{"formula": "metal-ferroelectric-metal stack of (001)-oriented P4mm PbTiO3 and Pt(001) electrodes at zero bias", "case": "25 cation planes thick, ending in PbO, fcc Pt strained to fit the film, abrupt single-domain model", "xc": "HSE06 band edges on the r²SCAN+rVV10 line-up", "remark": "this method missed its lab check", "electron barrier (interface that the polarization points away from) [eV]": 1.73, "electron barrier (interface that the polarization points toward) [eV]": 1.38, "hole barrier (interface that the polarization points away from) [eV]": 1.21, "hole barrier (interface that the polarization points toward) [eV]": 1.55}
{"formula": "ZnO (zinc oxide)", "case": "oxygen divacancy (V_O–V_O), charge state +2", "xc": "r²SCAN", "remark": "such values missed their lab check", "initial-state O 1s binding-energy shift from the perfect crystal (one atom 4.2 Å from the defect's centre, the higher in value of 2 sorts there) [eV]": 0.73}